HSE06 with spin-orbit coupling where it matters, averaged at 300 K, over all directions gives Ag2BeSiSe4 (No. 82) an average effective mass of holes with the HSE06 hybrid functional of 0.76 m_e.

HSE06 with spin-orbit coupling where it matters, averaged at 300 K, over all directions predicts that ordered BeSe$_{0.5}$S$_{0.5}$ (I$\bar{4}$2d) has an average effective mass of holes with the HSE06 hybrid functional of 0.71 m_e.

HSE06 with spin-orbit coupling where it matters, averaged at 300 K, over all directions gives BeCdTe$_{2}$ (P3m1) an average effective mass of holes with the HSE06 hybrid functional of 0.34 m_e.

HSE06 with spin-orbit coupling where it matters, averaged at 300 K, over all directions gives MgBe3Te4 (I-42m) an average effective mass of holes with the HSE06 hybrid functional of 0.53 m_e.